Simulation summary

Q: What does LDA give for LiZn (space group R-3m)?
A: The enthalpy of formation is -0.12 eV atom⁻¹.

Task: estimate the r2SCAN result for TiTaN2 (space group I4_1/amd).
Answer: enthalpy of formation -1.51 eV atom⁻¹

Task: estimate the PET-OMat-S (machine-learned potential) result for TaSiC2 (space group P-4m2).
Answer: enthalpy of formation 0.15 eV atom⁻¹

Task: estimate the PBEsol result for YGaAlN3 (space group Cm).
Answer: enthalpy of formation -1.23 eV atom⁻¹

Q: What does revPBE give for SrZnOsO4 (space group I4mm)?
A: The enthalpy of formation is -1.33 eV atom⁻¹.

Q: What does PW91 give for PbBi2TiO6 (space group R3) (remark: doubtful: it includes the strain energy of another functional's geometry)?
A: The enthalpy of formation is -1.69 eV atom⁻¹.

Q: What does PBE give for TaNiAl2 (space group I-4m2) (remark: doubtful: it includes the strain energy of another functional's geometry)?
A: The enthalpy of formation is -0.21 eV atom⁻¹.

Q: What does PBEsol give for Au2Nb3S6Te (space group P-62m)?
A: The enthalpy of formation is -0.88 eV atom⁻¹.

Q: What does r2SCAN give for NbZrO4 (space group P-4m2) (remark: doubtful: it includes the strain energy of another functional's geometry)?
A: The enthalpy of formation is -3.10 eV atom⁻¹.

Task: estimate the PET-OMat-S (machine-learned potential) result for nickel disilicide (NiSi2) (space group Fm-3m).
Answer: enthalpy of formation -0.35 eV atom⁻¹
Experiment gives it a formation enthalpy of -87 kJ/mol.

Task: estimate the SevenNet-0 (machine-learned potential) result for Hg2ZnSTe2 (space group Imm2).
Answer: enthalpy of formation -0.28 eV atom⁻¹

Task: estimate the revPBE result for ZrGeN2 (space group R-3m).
Answer: enthalpy of formation -0.62 eV atom⁻¹

Q: What does PBE give for TlAuAs2 (space group P4/mmm)?
A: The enthalpy of formation is 0.17 eV atom⁻¹.

Task: estimate the PBE result for Hf3NbC2N2 (space group Cm).
Answer: enthalpy of formation -1.30 eV atom⁻¹

Task: estimate the r2SCAN+D3(BJ) result for TaPtSe4 (space group P2/m).
Answer: enthalpy of formation -0.56 eV atom⁻¹

Q: What does r2SCAN give for CdZnO2 (space group P3m1)?
A: The enthalpy of formation is -1.35 eV atom⁻¹.